[r²SCAN] Ni at a Σ = 13 (431)[-111] symmetric tilt GB in body-centred cubic Mo, solute swapped for a Mo atom 2.9 Å from the plane of the boundary, one per 1.01 nm² of boundary area (remark: this method missed its lab check): segregation energy relative to a substitutional site in bulk Mo (negative = favorable segregation) = -0.19 eV
[r²SCAN] Ru segregated to the coincidence interface between Mo(110) and Ti(0001), most open Mo site, substitutional, solute density 1 per 1.05 nm², matching ratio 15:14 surface cells, θ = 0.4°, Ti strain of 1.4% and -0.6% (remark: not checked against measurements; an idealized interface, with no sites tried inside the Ti; the partner has distorted; may depend strongly on the coverage): segregation energy relative to a substitutional site in bulk Mo (negative = favorable segregation) = -0.83 eV